formula	system	method	minimum Ta–Ir separation [Å]	tantalum solute charge by Bader partitioning [e]	solute-induced expansion normal to the boundary (relative to the clean boundary) [Å]
Ta at the Σ3(111)[1-10] coherent twin boundary in fcc Ir	sitting substitutionally on Ir positions, solute excess counted as 3.12 solute atoms per nm²	r²SCAN	2.71	1.76	0.04